DFT results

Si(100)-(2×1), with one H on each dimer atom, Ta atom (in a molecule with no bond to the surface; bonded to 5 N) of intact adsorbed Ta(NMe2)5, coverage 0.85 per nm² by HSE06 ΔSCF on r2SCAN+rVV10 geometries (remark: not checked against measurements; less sure for a transition metal in a compound) -> chemical shift of the Ta 4f7/2 binding energy relative to Ta bonded to 5 N in gaseous Ta(NMe2)5 -0.72 eV
clean, distorted cubic TaN(100) surface, surface Ta atom (bonded to 5 N, and to C of the adsorbate; 0.6 Å below the adsorbate-free surface's top heavy atom; one of 2 alike) beside intact adsorbed CoCp2, adsorption density 0.65 nm⁻² by PBEsol ΔSCF on r2SCAN+rVV10 geometries (remark: its lab check passed, but had no case like this; the thin slab distorts; the surface is metastable, as it has a lower form; partly dissociated, with a bond stretched by over 18%; the slab is probably too thin, so it may be 0.4 eV off) -> XPS chemical shift of Ta 4f7/2 from the substrate component -0.26 eV